First-principles data

1. Mo substituting for Al at the Σ5 (310)[001] symmetric tilt grain boundary in NiAl with the CsCl structure, solute concentration at the boundary of 1 atom/0.78 nm²: GGA-PBEsol (remark: not checked against measurements) segregation energy at the most stable site, relative to a substitutional site in bulk NiAl (negative = favorable segregation) -0.39 eV
2. S substituting for Al at the metastable form of the coincidence interface of NiAl(110) with N-terminated wurtzite AlN(000-1), substituting for Al 1.3 Å from the interface plane, one solute atom per 0.93 nm², matched at 8:11 surface cells, rotated by 12.4°, AlN strained by 3.7% and -2.7%: r²SCAN (remark: not checked against measurements; an idealized interface, with no sites tried inside the AlN; the clean interface may be only metastable; the solute relaxes over 1 Å off that site) ΔE_seg from a substitutional site in bulk NiAl (negative = attractive) -1.40 eV
3. Ni substituting for Al at the coincidence interface of NiAl(110) with two sheets of graphene, 1.04 nm² of interface per antisite defect, lattices rotated 30° and matched at 9:20 surface cells, imposed graphene strains 0.8% and -1.2%: rev-vdW-DF2 (remark: not checked against measurements; an idealized interface, with no sites tried inside the graphene) segregation energy at the most stable site, relative to a substitutional site in bulk NiAl (negative = favorable segregation) 0.08 eV
4. Mn_Al at the NiAl(110)/α-quartz SiO₂(0001) coincidence interface with O-terminated SiO₂, 1 solute per 1.74 nm², 15:8 surface unit cell match, twist angle 30°, SiO₂ strain 2.9% and 0.8%: GGA-PBEsol (remark: not checked against measurements; an idealized interface, with no sites tried inside the SiO2; the partner has distorted) segregation energy at the most stable site, relative to a substitutional site in bulk NiAl (negative = favorable segregation) 0.08 eV
5. Ni substituting for Al at the coincidence interface of NiAl(110) with bcc Ta(110), one antisite atom per 0.70 nm², matched at 2:3 surface cells, rotated by 0°, Ta strained by 0.1% and 0.1%: r²SCAN (remark: not checked against measurements; an idealized interface, with no sites tried inside the Ta) segregation energy at the most stable site, relative to a substitutional site in bulk NiAl (negative = favorable segregation) -0.33 eV
6. Al substituting for Ni at the coincidence interface of NiAl(110) with Si-terminated 3C-SiC(111), substituting on the most open Ni site, one antisite atom per 1.16 nm², matched at 10:14 surface cells, rotated by 10.9°, SiC strained by 1.4% and -0.6%: r²SCAN (remark: not checked against measurements; an idealized interface, with no sites tried inside the SiC) ΔE_seg from a substitutional site in bulk NiAl (negative = attractive) -0.59 eV
7. P substituting for Ni at the coincidence interface of NiAl(110) with Ru(0001), one solute atom per 0.93 nm², matched at 8:15 surface cells, rotated by 30°, Ru strained by -0.2% and -2.2%: r²SCAN (remark: not checked against measurements; an idealized interface, with no sites tried inside the Ru) segregation energy at the most stable site, relative to a substitutional site in bulk NiAl (negative = favorable segregation) -2.21 eV
8. Si_Ni substitutional defect at the coincidence-site interface of NiAl(110) and Ta-terminated WC-structured TaN(0001), solute occupying the most compressed Ni site, one per 1.51 nm², surface cells matched 13:20, rotated by 16.1°, TaN strained 1.5% and -0.6%: r²SCAN (remark: not checked against measurements; an idealized interface, with no sites tried inside the TaN) ΔE_seg from a substitutional site in bulk NiAl (negative = attractive) 0.09 eV